Simulation summary

transition-state theory on r2SCAN+rVV10 run on monoclinic ZrO2(-111), hydroxylated (4.5 bridging OH per nm²), tricarbonyl(trimethylenemethane)ruthenium adsorbed on a full inhibitor layer of (dimethylamino)trimethylsilane (bound by SiMe3(NMe2) + H* → SiC3H9* + C2H7N; 3.0 per nm²), less one molecule per cell,, 1.33 nm² surface unit cell, gas-phase pressure of 10 Pa (remark: not checked against measurements; with estimated vibrations) finished: log10 θ_eq of the intact molecule at 250 °C, neglecting reactions = -5.6
transition-state theory on PBEsol run on single adatom of Cu on the Ta(110) substrate capped with one pseudomorphic Ti layer (remark: not checked against measurements; the added element's arrangement is assumed) finished: per-path rate constant for hopping in the lowest-barrier direction at 25 °C = 4.2e+08 s⁻¹, per-path rate constant for hopping in the lowest-barrier direction at 100 °C = 2.2e+09 s⁻¹, per-path rate constant for hopping in the lowest-barrier direction at 250 °C = 1.5e+10 s⁻¹, per-path rate constant for hopping in the lowest-barrier direction at 400 °C = 4.3e+10 s⁻¹
r2SCAN meta-GGA run on tetragonal (P42/nmc) Hf0.5Zr0.5O2 with Be on 3.12% of the cation sites and compensating vacancies on 1.56% of the O sites, clamped to the polar phase's (111) plane at -2% biaxial strain, in its own lowest orientation, one quasi-random Zr16Hf15BeO63 cell (remark: the same calculation in r2SCAN+rVV10 missed its lab check; the tetragonal cell is distorted, and is tetragonal only on average) finished: mean static dielectric constant at fixed strain = 31.9, strain-clamped static relative permittivity normal to the film, c axis at about 55° to the normal = 27.8, smallest principal component of the clamped static dielectric tensor = 17.9, intermediate principal static κ at fixed strain = 31.8, largest principal low-frequency dielectric constant, clamped (fixed strain) = 46.1
transition-state theory on optB88-vdW//r2SCAN+rVV10 run on a-HfO2 slab with 6.7 surface OH per nm², reaction C6H11O* + H* → C6H12O at a full inhibitor layer of 3-hexyne (bound by hexyne + H* → C6H11*; 2.5 per nm²), surface cell area 1.19 nm² (remark: r2SCAN+rVV10 missed its lab check on layers' densities and losses; one patch of a glass that a learned potential made) finished: Arrhenius activation energy for the forward reaction (250 °C) = 0.55 eV, decadic logarithm of the rate constant for the forward step in s⁻¹ at 250 °C = 8.2, log10(k_−1/s⁻¹) for the reverse step at 250 °C = 11.6, Arrhenius activation energy for desorption of the gaseous product at 250 °C = 1.26 eV, decadic logarithm of the rate constant for release of the gaseous product from the surface in s⁻¹ at 250 °C = 5.9
optB88-vdW//rev-vdW-DF2 run on SiHI adspecies on the Si termination of CoSi2(111) (remark: the same calculation in rev-vdW-DF2 missed its lab check) finished: ΔE_form with SiH4, HI and H2 gases as the energy reference = -1.67 eV
scalar-relativistic CCSD(T) run on phosphorus–vanadium neutral-atom pair in isolation, lowest-energy state found, zero impact parameter, as a function of c.m. collision energy (remark: not checked against measurements) finished: distance of closest approach at 1 eV = 1.631 angstrom, distance of closest approach at 3 eV = 1.554 angstrom, distance of closest approach at 10 eV = 1.394 angstrom, distance of closest approach at 100 eV = 0.917 angstrom, distance of closest approach at 300 eV = 0.688 angstrom, distance of closest approach at 1000 eV = 0.4503 angstrom
HISS run on 2H-aluminum nitride, Ru-for-Al substitution (Ru_Al), overall spin moment 1 μB when the defect charge is 0, 2 μB when it is -1 (remark: the spin is unsure; such values missed their lab check) finished: emission FWHM at 0 K for electron capture in charge state 0 = 0.60 eV, PL FWHM (0 K, hole capture, initial charge -1) = 0.58 eV
r2SCAN+rVV10 run on bare bixbyite-type Y2O3(111), reaction Y* + MoF6(g) → [1 Mo in Y's place, with 3 F adsorbed]* + YF3(g) at a top Y atom (originally bonded to 5 O), 1.94 nm² supercell (remark: not checked against measurements) finished: reaction energy ΔE of the surface conversion = -5.35 eV
rev-vdW-DF2//r2SCAN+rVV10 run on amorphous InGaZnO4 with 6.9 OH per nm², reaction O-H* + O-W(NtBu)2(NMe2)* → (O)2W(NtBu)2* + HNMe2 (later ligand exchange; following O-H* + W(NtBu)2(NMe2)2 → O-W(NtBu)2(NMe2)* + HNMe2; the grafted W is bonded to one O and one OH of the surface), 1.16 nm² cell (remark: not checked against measurements; includes a rearrangement after desorption; one patch of a glass that a learned potential made) finished: energy needed to release the adsorbed product into the gas phase = -0.33 eV
r2SCAN+rVV10 run on amorphous Si3N4 with surface densities of 4.3 NH2 and 4.3 NH per nm², reaction NH2* + benzaldehyde → N=C7H6* + H2O, surface cell area 1.16 nm² (remark: this method missed its lab check on barriers; its edge-sharing tetrahedra may be unusually reactive; one patch of a glass that a learned potential made; the saddle may be that of another motion; the slab has a lower form) finished: activation energy from the adsorbed state = 1.62 eV, TS energy relative to separated reactants = 0.79 eV
ωB97M(2) with measured sublimation enthalpies run on reaction Ir(cod)Cp(g) + 35/2 H2(g) → Ir(s) + 13 CH4(g), cod: 1,5-cyclooctadiene (remark: the same calculation in ωB97M-V missed its lab check) finished: ΔH_298K for the reaction = -12.07 eV
PBEsol on r2SCAN geometries run on monolayer MoS2, one impact of a neutral 5 eV H atom, incident along the normal, on a line that passes 1.44 Å from S at the top and 1.89 Å from S at the top, slab at 0 K, at the moment of the greatest force on the projectile (remark: not checked against measurements; one trajectory, not a mean) finished: potential energy with respect to the substrate at rest and the projectile at infinite separation = 0.17 eV
B2GP-PLYP-D3(BJ)//ωB97X-D3(BJ) run on gas-phase dissociative electron attachment e⁻ + Mo(EtCp)2 → Mo(EtCp)⁻ + EtCp (remark: not checked against measurements) finished: thermodynamic threshold (T = 0 K) = 4.87 eV
transition-state theory on PBE0-D3(BJ) on r2SCAN+rVV10 geometries run on amorphous carbon-doped silicon oxide (SiCOH) with a methyl/Si molar ratio of two thirds (represented by Si27C18O45H54), one Cl2 molecule (remark: not checked against measurements; the glass is a bond-switching model; for the intact gas, which may also react with the glass; uncertain by an order of magnitude or more; a real film may be far more permeable; in some cells a lower path may be missing, or the top is approximate, as no saddle converged, or what the saddle joins is unconfirmed) finished: log10 of the permeability coefficient in mol/(m·s·Pa) at infinite dilution and 200 °C, median over 5 simulation cells = -20.1, log10 of the permeability coefficient in mol/(m·s·Pa) at infinite dilution and 400 °C, median over 5 simulation cells = -18.7
r2SCAN meta-GGA run on amorphous indium gallium zinc oxide with an atomic ratio of In:Ga:Zn = 3:1:2, O atom (bonded to 2 In and 2 Zn; 2.22 Å from the defect) at interstitial H (charge -1; as a hydroxyl; nearest metals Zn at 2.4 Å, Zn at 2.4 Å, In at 2.6 Å, In at 2.7 Å and In at 2.9 Å) (remark: not checked against measurements; a learned potential made the glass; the structure isn't a minimum in HSE06; it may ionize in a larger cell; metals trap two of the electrons, and in HSE06 such forms are almost never as stable as charge +1; includes a lasting rearrangement of the glass; without the cell's charged background, about 0.2 eV higher per unit of positive charge; with the core hole its sign may differ) finished: initial-state O 1s binding energy relative to the average for oxygen in the defect-free film = 0.17 eV, initial-state O 1s core-level binding energy shift relative to the same atom in the defect-free structure = -0.15 eV
r2SCAN + SOC + Boltzmann transport with a constant mean free path run on BaPt5 (P6/mmm), r2SCAN structure (remark: the same calculation in r2SCAN missed its lab check; the mean Hall coefficient's sign depends on the scattering that is assumed; may not be converged) finished: ordinary Hall effect (OHE) coefficient in a weak a-axis magnetic field at 295 K (negative for electrons) = -0.677 ×10⁻¹⁰ m³/C, R_H (ordinary, B → 0, B ∥ c, T = 295 K, negative if electron-like) = 2.56 ×10⁻¹⁰ m³/C, low-field ordinary Hall constant at 295 K, averaged over field directions (positive if hole-like) = 0.402 ×10⁻¹⁰ m³/C
ωB97M-V//ωB97X-D3(BJ) run on gas-phase dissociative ionization e⁻ + AlMe3(PH3) → AlMe2(PH3) + CH3⁺ + 2 e⁻ (remark: not checked against measurements) finished: thermodynamic threshold (T = 0 K) = 13.41 eV
optB88-vdW//PBE0-D3(BJ) run on gas-phase reaction Al(CH3CH(CH2)CH3)F2 → Al(CH3)F2 + CH3CHCH2 (remark: the same calculation in ωB97M-V missed its lab check on main-group barriers) finished: Eyring activation enthalpy at 298 K (single step) = 133.8 kJ mol⁻¹
CCSD(T)//ωB97X-D3(BJ) run on gas-phase dissociation BH2(NEt2) → BH2 + NEt2 (remark: not checked against measurements) finished: bond cleavage energy at 0 K = 5.62 eV
r2SCAN meta-GGA run on ruthenium aluminide (RuAl) (Pm-3m), under (123)[11-1] shear, all other stress components relaxed (remark: run without spin, though a magnetic state lies lower at the highest stress) finished: strain energy at 1.4% shear strain = 0.8 meV per atom, strain energy at 3.5% shear strain = 5.2 meV per atom, strain energy at 7% shear strain = 21.2 meV per atom, strain energy at 10.5% shear strain = 48.2 meV per atom, strain energy at 14% shear strain = 86.1 meV per atom, strain energy at 17.5% shear strain = 133.6 meV per atom
r2SCAN+rVV10 run on tetragonal (P42/nmc) HfO2 co-doped with 6.25 at.% Al and 6.25 at.% Nb (cation basis), lattice-matched to the polar phase's (001) plane under -2% biaxial strain, own minimum-energy orientation, cation disorder from a single Hf28Al2Nb2O64 SQS (remark: the tetragonal cell is distorted, and is tetragonal only on average) finished: crystal volume per cation-sublattice site = 32.85 Å³, σ_in-plane, mean (+ tensile, − compressive) = -3.9 GPa
rev-vdW-DF2 run on WOI3 (Pnnm) (remark: open d shells are described poorly without a U; only collinear orders in a small cell were searched) finished: M_tot per f.u. = 0.00 μ_B, largest local moment = 0.67 μ_B
scalar-relativistic r2SCAN run on an isolated pair of neutral Zn and Ag atoms, lowest electronic state found, relative to the separate atoms (remark: not checked against measurements) finished: interaction potential at an internuclear distance of 2.2 Å = -0.357 eV, interaction potential at an internuclear distance of 2.4 Å = -0.628 eV
LC-ωPBE-D3(BJ)/SMD//B3LYP-D4 run on Si–F bond-breaking reaction of Si(SiH3)3–F, a cluster model for Si following halogen-based etching, with OH⁻(aq), 6 additional explicit H₂O, etchant at 1 mol L⁻¹, associative reaction path (remark: this method missed its lab check; rough, as its top isn't a saddle) finished: Gibbs free energy barrier at 25 °C (largest rise from the reactants or any preceding minimum) = 23.0 kJ mol⁻¹, log₁₀(k_TST/s⁻¹) per bond (25 °C, [etchant] = 1 M) = 8.8
ωB97M-V//ωB97X-D3(BJ) run on the gas-phase dissociative electron attachment e⁻ + Nb(NtBu)Cl2 → NbCl2 + NtBu⁻ (remark: not checked against measurements) finished: thermodynamic threshold (T = 0 K) = 4.98 eV
r2SCAN+rVV10 run on Si(100)-(2×1), with one Cl on each dimer atom, etch step (*Ge)SiCl3 + Cl2(g) → *GeCl + SiCl4(g) (Cl2 breaking the last Si-Ge back bond; once the site has reacted with 2 Cl2; Ge in place of two of the site's Si neighbours), 1.18 nm² cell (remark: includes the strain of a crowded layer) finished: length of the Ge–Cl bond formed in the reaction, in the product geometry = 2.20 angstrom
harmonic transition-state theory on rev-vdW-DF2 run on surface reaction SiH2F* → SiH2* + F* on the Si-terminated MnP-type RhSi(011) surface (axes b < a < c) (remark: this method missed its lab check on barriers) finished: 200 °C forward rate constant, log10(k/s⁻¹) = 10.5, 300 °C forward rate constant, log10(k/s⁻¹) = 10.9, 400 °C forward rate constant, log10(k/s⁻¹) = 11.1, log₁₀(k_−1/s⁻¹), reverse step, per site with θ = 1 for each reacting adsorbate, T = 300 °C = 8.6
HSE06-D3(BJ)//r2SCAN+rVV10 with a ωB97M-V cluster correction run on low-cristobalite SiO2(101) carrying 4.9 single silanol (≡Si–OH) sites per nm², etch step (*O)2TiF2 + HF(g) + H2O(g) → (*O)TiF3 + *OH + H2O(g) (HF breaking the Ti-O back bond, with H2O as the proton's relay; once the site has reacted with 1 HF; Ti in place of the reacting Si atom; the site also has a dative bond to *OH), cell area 1.63 nm² (remark: r2SCAN+rVV10 missed its lab check on barriers) finished: activation barrier relative to the adsorbed reactants = 0.59 eV, barrier height relative to the separated reactants = -0.68 eV, reverse barrier height measured from the adsorbed product state = 0.16 eV, overall E_a (max. rise from any state to a later one, incl. desorption) = 0.90 eV
r2SCAN+rVV10 run on slab model of the tetragonal ZrO2 (101) surface (P42/nmc, free-standing, 6 cation layers), bare slab with 2 Y replacing Zr in the second cation layer and 1 oxygen vacancy per 45 Å² in-plane cell, indices in the 3.6 × 3.6 × 5.2 Å basis (remark: this method missed its lab check; the doped film is only metastable with the dopants in the middle) finished: energy of segregation from the film centre (negative if exothermic) = -0.441 eV per Y
PBEsol + Landauer transport run on C-decorated Σ13 [001](320) symmetrical tilt boundary in fcc copper, interstitial solute, areal density 4.34 nm⁻² (remark: the same calculation in r2SCAN missed its lab check on pure metals' clean boundaries; may not be converged) finished: additional specific resistance due to the solute = 0.51 fΩ m², resistance-area product = 0.626 fΩ m², mean electron reflectivity = 42.2 %, Landauer conductance per unit area = 0.6745 ×10¹⁵ S/m²
PBE0-D3(BJ) run on the gas-phase reaction GaMe2Cl → GaMe2 + Cl finished: Ga-Cl bond length to the leaving ligand in the reactant = 2.169 angstrom, sum of Wiberg-Mayer bond orders to the leaving ligand = 0.94, relaxed force constant (1/compliance constant) of the scissile bond = 205 N/m, total Bader charge of the departing ligand in the reactant complex = -0.65 e, bond snapping energy (electronic, unrelaxed fragments) = 470 kJ mol⁻¹
r2SCAN-D4/SMD//B3LYP-D4 with 12 explicit outer waters run on the aqueous equilibrium [NbO(OH)4(H2O)]⁻ + C2H5NO2 ⇌ [NbO(C2H4NO2)(OH)3]⁻ + 2 H2O, ligand, in any protonation state: glycinate (remark: not checked against measurements, and ωB97M-V/SMD's mean absolute error on binding constants is 1.8 log units) finished: log K_eq at 25 °C = 1.1